Q: What does GGA-PBEsol give for Si4 Sn1 (I-4m2) ((001) plane strained biaxially by +2%, remaining dimensions unchanged)?
A: The elastic strain energy is 9.838 meV per atom and the mean in-plane stress σ∥ (positive = tensile) is 3.353 GPa.

Task: estimate the MACE-MPA-0 (machine-learned potential) result for NpCo2 (Fd-3m) (+0.75% biaxial strain in the (001) plane).
Answer: elastic strain energy 0.386 meV per atom and mean in-plane stress σ∥ (positive = tensile) 0.559 GPa